Simulation summary

[r2SCAN] Zn16AsSe15 [Cm], (001) surface: surface energy γ = 0.38 J/m²
[r2SCAN] cubic intermetallic LaGdAl4 (311) surface [F-43m]: surface energy γ = 1.22 J/m²
[r2SCAN+rVV10] monoclinic intermetallic Ta5W (310) surface [C2/m]: surface energy γ = 3.03 J/m²
[r2SCAN] MnRh5Zn6 [Immm], (011) surface: surface energy γ = 1.85 J/m²
[r2SCAN] double perovskite Sr2ErMoO6 (010) surface: surface energy γ = 1.16 J/m²
[r2SCAN+rVV10] orthorhombic hafnium tantalum carbide (HfTa2C) [Cmmm], (021) surface: surface energy γ = 3.00 J/m²
[r2SCAN] orthorhombic scandium molybdenum silicide (ScMoSi) [Pnma], (102) surface: surface energy γ = 2.22 J/m²
[r2SCAN] Hf6CN2 [C2/m], (10-1) surface: surface energy γ = 1.92 J/m²
[r2SCAN+rVV10] Ac3InSe6 [Cmc21], (131) surface: surface energy γ = 0.65 J/m²
[r2SCAN] monoclinic WGeAs (110) surface [C2/m]: surface energy γ = 1.56 J/m²
[r2SCAN] Tb11Ni4In9 [Cmmm], (010) surface, no spin: surface energy γ = 1.25 J/m²
[r2SCAN+rVV10] hexagonal intermetallic MgGa5 (11-21) surface [P6/mmm]: surface energy γ = 0.21 J/m²
[r2SCAN+rVV10] orthorhombic intermetallic NaTlBi4 (111) surface [Cmcm]: surface energy γ = 0.38 J/m²
[r2SCAN] half-Heusler YNiBi (100) surface, without spin polarization: surface energy γ = 1.19 J/m²
[PBEsol] orthorhombic cobalt nickel germanide (Co2NiGe2) [Pmma], (011) surface, without spin polarization: surface energy γ = 2.03 J/m²
[r2SCAN] MgBC [P-6m2], (0001) surface: surface energy γ = 0.27 J/m²
[r2SCAN+U] NiAs2O4 [P42/mbc], (210) surface: surface energy γ = 0.51 J/m²
[r2SCAN+rVV10] monoclinic cesium yttrium iodide (CsYI4) [C2/c], (110) surface: surface energy γ = 0.05 J/m²
[r2SCAN] tetragonal Be8Sn7SiAs16 (105) surface [I-4] (remark: may be polar): surface energy γ = 0.92 J/m²
[r2SCAN+U] double perovskite Ba2MnMoO6 (100) surface [Fm-3m]: surface energy γ = 1.09 J/m²
[r2SCAN+rVV10] ThMo2Ge2C [P4/mmm], (001) surface: surface energy γ = 1.74 J/m²
[r2SCAN+rVV10] monoclinic Bi4As3Se (20-1) surface [Pm]: surface energy γ = 0.44 J/m²
[r2SCAN] orthorhombic Sb3O7F (110) surface [Cmmm]: surface energy γ = 0.67 J/m²
[r2SCAN] orthorhombic dysprosium nickel silicide (DyNiSi2) [Cmcm], (111) surface, without spin polarization: surface energy γ = 1.61 J/m²